{"formula": "Mg3Hg2Se5(100) surface", "sg": "I-4m2", "case": "8.5 Å film", "xc": "HSE06 hybrid DFT", "CBM depth below vacuum [eV]": 4.13}